{"formula": "HfSiC2", "sg": "No. 6", "xc": "PBE", "density ρ [g/cm3]": 7.695, "average nearest-neighbor distance ⟨dNN⟩ [Å]": 1.973, "lattice parameter a [Å]": 5.532, "lattice constant b [Å]": 3.285, "lattice parameter c [Å]": 13.85, "cell angle beta (conventional cell) [°]": 98.78}
{"formula": "CuBi2TiO6", "sg": "P4mm", "xc": "PBE+D3(BJ)", "density ρ [g/cm3]": 7.831, "average nearest-neighbor distance ⟨dNN⟩ [Å]": 1.985, "lattice parameter a [Å]": 5.301, "lattice parameter c [Å]": 4.719, "average nearest-neighbor distance at the 5-coordinate Cu site [Å]": 2.019}
{"formula": "RuTiV2O8", "sg": "No. 8", "xc": "PBEsol", "density ρ [g/cm3]": 4.593, "average nearest-neighbor distance ⟨dNN⟩ [Å]": 1.814, "lattice parameter a [Å]": 12.10, "lattice constant b [Å]": 3.757, "lattice parameter c [Å]": 6.380, "cell angle beta (conventional cell) [°]": 109.2}
{"formula": "Ta2Nb4C3", "sg": "No. 12", "case": "C2/m ordering, 39% unlike pairs", "xc": "r2SCAN", "density ρ [g/cm3]": 10.13, "average nearest-neighbor distance ⟨dNN⟩ [Å]": 2.193, "lattice parameter a [Å]": 11.31, "lattice constant b [Å]": 3.127, "lattice parameter c [Å]": 7.349, "cell angle beta (conventional cell) [°]": 103.9}
{"formula": "CuAsO2", "sg": "No. 71", "case": "pressure: 4 GPa", "xc": "PBE", "density ρ [g/cm3]": 4.833, "average nearest-neighbor distance ⟨dNN⟩ [Å]": 1.816, "minimum nearest-neighbour distance for Cu [Å]": 1.830}
{"formula": "Ge2STe", "sg": "No. 59", "xc": "PBEsol", "density ρ [g/cm3]": 5.611, "average nearest-neighbor distance ⟨dNN⟩ [Å]": 2.699, "lattice parameter a [Å]": 3.965, "lattice constant b [Å]": 5.684, "lattice parameter c [Å]": 8.007, "average nearest-neighbor distance at the 6-coordinate Ge site [Å]": 2.833}
{"formula": "Cd2InO", "sg": "No. 63", "xc": "PBE", "density ρ [g/cm3]": 7.376, "average nearest-neighbor distance ⟨dNN⟩ [Å]": 2.579, "lattice parameter a [Å]": 3.463, "lattice constant b [Å]": 19.60, "lattice parameter c [Å]": 4.718, "average nearest-neighbor distance at the 6-coordinate O site [Å]": 2.419}
{"formula": "Sr2PdWO6", "sg": "No. 225", "xc": "r2SCAN", "density ρ [g/cm3]": 6.983, "average nearest-neighbor distance ⟨dNN⟩ [Å]": 2.129, "lattice parameter a [Å]": 8.114, "average nearest-neighbor distance at the 6-coordinate Pd site [Å]": 2.142}
{"formula": "Sc2Y3GaN6", "sg": "No. 99", "xc": "PBE", "density ρ [g/cm3]": 5.396, "average nearest-neighbor distance ⟨dNN⟩ [Å]": 2.221, "lattice parameter a [Å]": 3.361, "lattice parameter c [Å]": 13.90, "average nearest-neighbor distance at the 6-coordinate Y site [Å]": 2.387}
{"formula": "alpha-CsSnI3", "sg": "Pm-3m", "case": "+0.8% uniaxial strain along [001]", "xc": "r2SCAN", "density ρ [g/cm3]": 4.289, "average nearest-neighbor distance ⟨dNN⟩ [Å]": 3.383, "minimum distance from I to its nearest neighbors [Å]": 3.119, "first-shell I bond distance (max.) [Å]": 3.146, "average lateral strain [%]": -0.089}
{"formula": "NaWOH3", "sg": "No. 2", "xc": "PBE", "density ρ [g/cm3]": 5.698, "average nearest-neighbor distance ⟨dNN⟩ [Å]": 1.907, "lattice parameter a [Å]": 4.778, "lattice constant b [Å]": 5.009, "lattice parameter c [Å]": 5.720, "average nearest-neighbor distance at the 6-coordinate W site [Å]": 1.863}
{"formula": "Hf3GeO8", "sg": "P4/mmm", "xc": "PBE", "density ρ [g/cm3]": 9.504, "average nearest-neighbor distance ⟨dNN⟩ [Å]": 2.179, "lattice parameter a [Å]": 3.569, "lattice parameter c [Å]": 10.10, "average nearest-neighbor distance at the 8-coordinate Ge site [Å]": 2.156}
{"formula": "CdZn2HgSe2Te2", "sg": "No. 35", "xc": "r2SCAN", "density ρ [g/cm3]": 6.186, "average nearest-neighbor distance ⟨dNN⟩ [Å]": 2.585, "lattice parameter a [Å]": 8.587, "lattice constant b [Å]": 8.689, "lattice parameter c [Å]": 6.166, "average nearest-neighbor distance at the 4-coordinate Hg site [Å]": 2.751}
{"formula": "WSbS3", "sg": "No. 156", "xc": "rev-vdW-DF2", "density ρ [g/cm3]": 5.982, "average nearest-neighbor distance ⟨dNN⟩ [Å]": 2.437, "lattice parameter a [Å]": 3.690, "lattice parameter c [Å]": 9.459, "average nearest-neighbor distance at the 4-coordinate W site [Å]": 2.322}
{"formula": "KLaTi2O6", "sg": "No. 123", "xc": "LDA", "density ρ [g/cm3]": 5.342, "average nearest-neighbor distance ⟨dNN⟩ [Å]": 2.074, "lattice parameter a [Å]": 3.852, "lattice parameter c [Å]": 7.747, "average nearest-neighbor distance at the 12-coordinate K site [Å]": 2.807}
{"formula": "InP", "sg": "R-3m", "experimental value": "InP (F-43m): density 4.79 g/cm³ (300 K)", "xc": "PBE", "density ρ [g/cm3]": 4.545, "average nearest-neighbor distance ⟨dNN⟩ [Å]": 2.413, "lattice parameter a [Å]": 4.197, "lattice parameter c [Å]": 20.95, "average nearest-neighbor distance at the 4-coordinate In site [Å]": 2.665}
{"formula": "TiO2 (titanium dioxide)", "sg": "No. 227", "case": "(001) plane strained biaxially by +1.5%", "experimental value": "unstrained TiO2 (rutile, P42/mnm): density 4.28 g/cm³", "xc": "LDA", "density ρ [g/cm3]": 1.851, "average nearest-neighbor distance ⟨dNN⟩ [Å]": 1.799, "minimum distance from O to its nearest neighbors [Å]": 1.799, "first-shell O bond distance (max.) [Å]": 1.799, "lattice strain perpendicular to the (001) planes [%]": -2.401}
{"formula": "MnB2", "sg": "P6/mmm", "experimental value": "density 5.3 g/cm³ (hexagonal, 298 K), a = 3.007, c = 3.037 Å (AlB2 type)", "xc": "PBEsol", "remark": "not the ground state", "density ρ [g/cm3]": 5.776, "average nearest-neighbor distance ⟨dNN⟩ [Å]": 1.890, "lattice parameter a [Å]": 2.972, "lattice parameter c [Å]": 2.877, "average nearest-neighbor distance at the 12-coordinate Mn site [Å]": 2.239}
{"formula": "Be3MgS2Te2", "sg": "No. 160", "xc": "PBE", "density ρ [g/cm3]": 3.707, "average nearest-neighbor distance ⟨dNN⟩ [Å]": 2.308, "lattice parameter a [Å]": 3.887, "lattice parameter c [Å]": 38.08, "average nearest-neighbor distance at the 4-coordinate Mg site [Å]": 2.431}
{"formula": "Mg3S2Te", "sg": "No. 156", "xc": "LDA", "density ρ [g/cm3]": 2.919, "average nearest-neighbor distance ⟨dNN⟩ [Å]": 2.476, "lattice parameter a [Å]": 4.128, "lattice parameter c [Å]": 10.20, "average nearest-neighbor distance at the 4-coordinate Mg site [Å]": 2.543}
{"formula": "Sn8C7Ge", "sg": "No. 156", "xc": "rev-vdW-DF2", "density ρ [g/cm3]": 6.538, "average nearest-neighbor distance ⟨dNN⟩ [Å]": 2.232, "lattice parameter a [Å]": 3.622, "lattice parameter c [Å]": 24.74, "d_avg (Sn site to first-shell neighbours) [Å]": 2.210}
{"formula": "Fe2CoPt2Cu3", "sg": "No. 25", "xc": "PBEsol", "density ρ [g/cm3]": 12.67, "average nearest-neighbor distance ⟨dNN⟩ [Å]": 2.482, "lattice parameter a [Å]": 3.534, "lattice constant b [Å]": 3.822, "lattice parameter c [Å]": 7.289, "average nearest-neighbor distance at the 12-coordinate Cu site [Å]": 2.584}
{"formula": "CsLuF4", "sg": "R-3m", "xc": "PBEsol", "density ρ [g/cm3]": 6.229, "lattice parameter c [Å]": 23.07, "average nearest-neighbor distance at the 6-coordinate Cs site [Å]": 2.869}
{"formula": "HfGa4", "sg": "No. 229", "xc": "PBE", "density ρ [g/cm3]": 6.141, "average nearest-neighbor distance ⟨dNN⟩ [Å]": 2.718, "lattice parameter a [Å]": 6.277, "average nearest-neighbor distance at the 8-coordinate Hf site [Å]": 2.718}
{"formula": "WMo3S8", "sg": "P63/mmc", "xc": "PBE+D3(BJ)", "density ρ [g/cm3]": 5.822, "average nearest-neighbor distance ⟨dNN⟩ [Å]": 2.399, "lattice parameter a [Å]": 6.300, "lattice parameter c [Å]": 12.08}
{"formula": "NbTe4", "sg": "P4/mcc", "experimental value": "a = 6.496, c = 6.823 Å (tetragonal, subcell of a 2a x 2b x 3c supercell)", "xc": "PBE", "density ρ [g/cm3]": 6.595, "average nearest-neighbor distance ⟨dNN⟩ [Å]": 2.902, "lattice parameter a [Å]": 6.623, "lattice parameter c [Å]": 6.926, "average nearest-neighbor distance at the 8-coordinate Nb site [Å]": 2.902}
{"formula": "Mg3HgSeSTe2", "sg": "P3m1", "xc": "PBEsol", "density ρ [g/cm3]": 4.580, "average nearest-neighbor distance ⟨dNN⟩ [Å]": 2.600, "lattice parameter a [Å]": 4.365, "lattice parameter c [Å]": 14.06, "average nearest-neighbor distance at the 4-coordinate Mg site [Å]": 2.648}
{"formula": "Mn6Co2CN", "sg": "No. 123", "xc": "PBE", "density ρ [g/cm3]": 6.992, "average nearest-neighbor distance ⟨dNN⟩ [Å]": 2.071, "lattice parameter a [Å]": 3.834, "lattice parameter c [Å]": 7.650, "average nearest-neighbor distance at the 12-coordinate Co site [Å]": 2.709}
{"formula": "Sn3Si5Ge8", "sg": "Cm", "case": "Cm order with 54% unlike pairs", "xc": "PBE", "density ρ [g/cm3]": 4.534, "average nearest-neighbor distance ⟨dNN⟩ [Å]": 2.466, "lattice parameter a [Å]": 13.65, "lattice constant b [Å]": 4.116, "lattice parameter c [Å]": 14.26, "cell angle beta (conventional cell) [°]": 99.92}
{"formula": "Pb2LaTaO6", "sg": "No. 12", "xc": "PBEsol", "density ρ [g/cm3]": 9.035, "average nearest-neighbor distance ⟨dNN⟩ [Å]": 2.128, "lattice parameter a [Å]": 10.04, "lattice constant b [Å]": 5.892, "lattice parameter c [Å]": 6.189, "cell angle beta (conventional cell) [°]": 123.5}
{"formula": "ZrZn3", "sg": "No. 194", "xc": "PBE", "density ρ [g/cm3]": 7.230, "average nearest-neighbor distance ⟨dNN⟩ [Å]": 2.747, "lattice parameter a [Å]": 5.899, "lattice parameter c [Å]": 4.379, "average nearest-neighbor distance at the 12-coordinate Zr site [Å]": 2.890}
{"formula": "LiTaO3 (lithium tantalate)", "sg": "No. 146", "case": "R3 ordering, 61% unlike pairs", "experimental value": "LiTaO3 (R3c): density 7.454 g/cm³", "xc": "PBE", "density ρ [g/cm3]": 6.571, "average nearest-neighbor distance ⟨dNN⟩ [Å]": 1.926, "lattice parameter a [Å]": 5.269, "lattice parameter c [Å]": 29.74}